| Formula | Case | Method | Remark | Binding energy (positive if bound) relative to interstitial H 5.0 Å into the Al0.25Ga0.75N (Fermi level at the VBM of GaN) [eV] | Binding energy (positive if bound) relative to interstitial H 5.0 Å into the Al0.25Ga0.75N (Fermi level at mid-gap of GaN) [eV] | Binding energy (positive if bound) relative to interstitial H 5.0 Å into the Al0.25Ga0.75N (Fermi level at the CBM of GaN) [eV] |
|---|---|---|---|---|---|---|
| Mg on Ga's site with added H near the interface of pseudomorphic Al0.25Ga0.75N on GaN(0001) | 4.0 Å into the Al0.25Ga0.75N from interface 1, the Ga face, (0001), of GaN against Al0.25Ga0.75N | HSE06 hybrid DFT | one site in one model; not checked against measurements | 0.87 | 1.00 | 0.22 |